When the reaction Nb-O + NH3 → Nb-NH2 + H-O of one molecule with one Nb-O bond in Nb$_{2}$O$_{5}$ with an amorphous structure (at one 2.05 Å bond picked as typical, with the attacked Nb bonded to 7 O, and the leaving O to 2 Nb at an angle of 110° to the bond) is calculated with transition-state theory on r2SCAN+rVV10 (remark: not checked against measurements; a learned potential made the glass; other bonds change too; may be several orders of magnitude too high; the search is unsure in glasses with a metal; the attacked bond doesn't fully break; no tunnelling or back reaction), the log10 of the rate per bond in s⁻¹ (in equilibrium with the gas at 1 bar, 25 °C) is -20.3.
When the reaction Zn-O + NH3 → Zn-NH2 + H-O of one molecule with one Zn-O bond in amorphous ZnSnO3 (at one 1.92 Å bond picked for a low transition state, with the attacked Zn bonded to 4 O, and the leaving O to 2 Zn and 1 Sn at angles of 123° and 125° to the bond) is calculated with transition-state theory on r2SCAN+rVV10 (remark: not checked against measurements; a learned potential made the glass; other bonds change too; the search is unsure in glasses with a metal; rough, as the saddle's unstable mode wasn't resolved; the attacked bond doesn't fully break; no tunnelling or back reaction), the log10 of the rate per bond in s⁻¹ (in equilibrium with the gas at 1 bar, 400 °C) is -2.9 and the log10 of the rate per bond in s⁻¹ (in equilibrium with the gas at 1 bar, 900 °C) is 0.2.